Calculated properties

DFT-r2SCAN run on BiSc3S6 [P21/m] finished: lowest formation energy of an AB + BA antisite defect pair = 0.59 eV
DFT-r2SCAN run on Fe₆Ga₂B [#225], elements: metals finished: lowest formation energy of an AB + BA antisite defect pair = 1.19 eV